| Compound | Symmetry | Case | Functional | Result |
|---|---|---|---|---|
| 3R-CaSi₂ | - | biaxially strained by -1.2% in the (0001) plane | GGA-PBEsol | lowest optical phonon at the zone centre (negative if imaginary) 172.8 cm⁻¹ |
| Ba₂BeO₃ | Cmce | - | MACE-MPA-0 (machine-learned potential) | lowest optical phonon at the zone centre (negative if imaginary) 56.41 cm⁻¹ |
| Pb₂SnTiO₆ | Pmm2 | - | GGA-PBEsol | lowest optical phonon at the zone centre (negative if imaginary) -34.54 cm⁻¹; mean electronic relative permittivity 6.478; long-wavelength refractive index (mean over directions) 2.545 |
| CdSnP₂ | P-4m2 | at 2 gigapascals | GGA-PBE | lowest optical phonon at the zone centre (negative if imaginary) 53.73 cm⁻¹ |
| TiPtSi | Pnma | biaxially strained by -1% in the (010) plane | GGA-PBEsol | lowest optical phonon at the zone centre (negative if imaginary) 78.22 cm⁻¹ |
| TiNbAl₆ | Cmmm | under uniaxial strain of -1% in the [100] direction | PET-OMat-S (machine-learned potential) | lowest optical phonon at the zone centre (negative if imaginary) 149.7 cm⁻¹ |
| WNiCuAl | P4mm | - | PET-OMat-S (machine-learned potential) | lowest optical phonon at the zone centre (negative if imaginary) 135.0 cm⁻¹ |
| CuAu-type InGaP₂ | - | biaxially strained by +1% in the (001) plane | GGA-PBE | lowest optical phonon at the zone centre (negative if imaginary) 81.41 cm⁻¹ |
| Na3As-type Rb₃Sb | - | under uniaxial strain of -4.5% in the [1-100] direction | GGA-PBEsol | lowest optical phonon at the zone centre (negative if imaginary) 28.89 cm⁻¹ |
| HgCd3S2Se2 | Pmm2 | - | PET-MAD-S 1.6+D3(BJ) (machine-learned potential) | lowest optical phonon at the zone centre (negative if imaginary) 22.20 cm⁻¹ |
| Ti₂ZrMoSi₄ | Pm | - | MACE-MPA-0 (machine-learned potential) | lowest optical phonon at the zone centre (negative if imaginary) 120.7 cm⁻¹ |
| nickeline (NiAs) | P63/mmc | - | GGA-PBE | lowest optical phonon at the zone centre (negative if imaginary) 106.7 cm⁻¹ |
| SnSi₃ | P3m1 | - | LDA | lowest optical phonon at the zone centre (negative if imaginary) 65.52 cm⁻¹ |
| BaTiSe₂H₂ | Pmm2 | - | PET-OMat-S (machine-learned potential) | lowest optical phonon at the zone centre (negative if imaginary) 79.08 cm⁻¹ |
| Ge3Si5 | Pmm2 | +3% biaxial strain in the (001) plane | PET-OMat-S (machine-learned potential) | lowest optical phonon at the zone centre (negative if imaginary) 83.56 cm⁻¹ |
| ScInN₂ | P4/mmm | uniaxial ε_[110] = -3%, ε⊥ = 0 | PW91 | lowest optical phonon at the zone centre (negative if imaginary) 138.6 cm⁻¹ |
| Sn₂GePb₂ | R3m | - | MACE-MPA-0 (machine-learned potential) | lowest optical phonon at the zone centre (negative if imaginary) 13.15 cm⁻¹ |
| WMo₂Si₆ | C222 | under uniaxial strain of -1.5% in the [010] direction | GGA-PBEsol | lowest optical phonon at the zone centre (negative if imaginary) 170.8 cm⁻¹ |
| WO₃ | Cmcm | - | r²SCAN | lowest optical phonon at the zone centre (negative if imaginary) 71.33 cm⁻¹ |
| Fe₂Ni | C2/m | - | MACE-MPA-0 (machine-learned potential) | lowest optical phonon at the zone centre (negative if imaginary) 91.74 cm⁻¹ |
| Si₃GeSn₂ | Imm2 | - | GFN1-xTB (tight binding) | lowest optical phonon at the zone centre (negative if imaginary) 10.11 cm⁻¹ |
| BaGe₂O₅ | P-1 | - | rigid-ion Morse (force field) | lowest optical phonon at the zone centre (negative if imaginary) 95.66 cm⁻¹ |
| CdZnSSe | P3m1 | - | r²SCAN | lowest optical phonon at the zone centre (negative if imaginary) 28.49 cm⁻¹ |
| CaF2-type NiSi₂ | - | - | LDA | lowest optical phonon at the zone centre (negative if imaginary) 314.2 cm⁻¹ |